Simulation summary

1. O3SiZn ilmenite: HSE calculated largest Eg near the Fermi energy 5.929 eV, calculated HOMO-LUMO gap 5.929 eV
2. Fe7GaAl4 (P-3m1), (10-10) surface, 7.0 Å film: GGA-PBEsol (remark: doubtful: the cells may differ in a second way, such as a distortion that only some of them made, so their differences needn't come from the stated change) workfunction 4.42 eV
3. LiRhSnZr (F-43m, no. 216): DFT-LDA orientationally averaged electronic relative permittivity εr,∞ 18.26, directionally averaged long-wavelength refractive index 4.273, linear birefringence (e-ray index minus o-ray index) 0.000
4. Mn3Fe6CoNi5 (Cm): MEAM (force field) speed of sound (shear waves, polycrystal) 2.644 km/s, Debye temperature from elastic wave velocities 390.8 K
5. Ca3NSb (P6_3/mmc, no. 194), As on the Sb site, 1 out of 6: MACE-MPA-0 (machine-learned potential) ΔE_sub 0.38 eV
6. SnTe3 (P4/mmm, no. 123): MS-PBEl density of states within about 0.2 eV of the Fermi energy 0.474 states/eV per atom
7. hollandite Cr4KO8, Fe on the Cr site, doped with 25% iron: r²SCAN+rVV10 density of states within about 0.4 eV of the Fermi energy 0.246 states/eV per atom, spin polarization near the Fermi level 66.87 %, cell spin magnetic moment 9.002 μB, maximum atom-resolved spin moment 2.148 μB
8. Au2Co3Ta2 (R-3m, no. 166): PBEsol+DMFT largest screened d-shell local moment in the paramagnetic phase 0.512 μB, max. d-shell μ_inst 1.513 μB, mass enhancement factor 1.402
9. KTe(11-20) surface (P6_3/mmc, no. 194), film 8.3 angstroms in thickness: N12 CBM depth below vacuum 2.70 eV
10. PSb2Y3(100) surface (I4/mmm, no. 139), film 10.5 angstroms in thickness: WC calculated electronic band gap 0.00 eV
11. AuCoF6 (P-1, no. 2), two-dimensional structure, thickness of 3 layers: rVV10 E_vac − E_VBM 8.24 eV
12. InNb2Ru3(110) surface (P4/mmm, no. 123), film 9.0 angstroms in thickness: GGA-PBEsol workfunction 4.57 eV
13. C4CdHgN4S4 (P1, no. 1), neutral N-site vacancy, 28-atom host supercell: AM05 cell spin magnetic moment 1 μB, maximum atom-resolved spin moment 0.235 μB
14. Fe3PtNi2 (P4/mmm): SevenNet-0 (machine-learned potential) elastic modulus C44 62.64 GPa, isotropic Poisson ratio (VRH) 0.369, aggregate compressional wave velocity VP 4.933 km/s, speed of sound (shear waves, polycrystal) 2.247 km/s, Debye temperature from elastic wave velocities 327.2 K
15. Ba2CoO6Pt (Fm-3m, no. 225), Fe on the Co site, 1 out of 4: HISS (remark: not the ground state) cell spin magnetic moment 21 μB, maximum atom-resolved spin moment 4.196 μB
16. Ir2RuSi2(0001) surface (P-3m1, no. 164), film 10.2 angstroms in thickness: vdW-DF-C09 density of states within about 0.2 eV of the Fermi energy 0.594 states/eV per atom
17. FeLaO6SnSr (Pc, no. 7), neutral Sn-on-Sr antisite, 40-atom host supercell: GGA-PBEsol (remark: not the ground state) cell spin magnetic moment 20 μB, maximum atom-resolved spin moment 3.871 μB
18. 3R-LiTiS2 (R-3m), neutral Li-on-Ti antisite, 52-atom cell, from the pure elements: r²SCAN E_form 0.58 eV
19. CoCu4Pt (P-3m1, no. 164): HSE12s calculated electronic band gap 0.00 eV
20. NbSn5 (Pmma, no. 51), Ti on the Nb site, 1 out of 4: r²SCAN ΔE_sub -0.47 eV
21. Au3In2Pt(100) surface (C2/m, no. 12), film 19.0 angstroms in thickness: r²SCAN γ_surf 0.95 J m-2
22. CoSiV (R-3m, no. 166), neutral interstitial vanadium, 24-atom host supercell: GGA-PBEsol calculated HOMO-LUMO gap 0.000 eV
23. PtZn2Zr(110) surface (F-43m, no. 216), film 6.7 angstroms in thickness: GGA-PBEsol density of states within about 0.2 eV of the Fermi energy 0.771 states/eV per atom
24. AuRbS2 (P4/mbm, no. 127): DFT-LDA Voigt–Reuss–Hill shear modulus 17.10 GPa, E_VRH 44.26 GPa, elastic modulus C11 49.95 GPa, elastic modulus C12 20.21 GPa, elastic modulus C13 20.80 GPa, elastic modulus C33 120.9 GPa